First-principles data

- Ru2Al3 (I4/mmm, no. 139), vacancy-mediated migration of Si, Si substituting for Ru together with an Ru vacancy as the initial state, whose lowest-energy solute-vacancy complex places Si on an Al site: DFT (r2SCAN) (remark: not checked against measurements; may not be converged with the cell's size; the host rearranges differently round the pair and the lone vacancy) solute-vacancy binding energy (positive if they attract) 1.19 eV
- rhodium aluminide (RhAl) (Pm-3m, no. 221), vacancy-mediated migration of Mn, substituting for Al, as a complex with a vacant Al site: RPBE on r²SCAN geometries (remark: not checked against measurements) solute-vacancy binding energy (positive if they attract) -0.07 eV
- tantalum diboride (TaB2) (P6/mmm, no. 191), vacancy-mediated migration of Ca, substituting for Ta, as a complex with a vacant Ta site: RPBE on r²SCAN geometries (remark: not checked against measurements) solute-vacancy binding energy (positive if they attract) 0.00 eV
- TiN (Fm-3m), In migration by the vacancy mechanism, on N's site, paired with a vacancy of N: DFT (r2SCAN) (remark: not checked against measurements) solute-vacancy binding energy (positive if they attract) 0.26 eV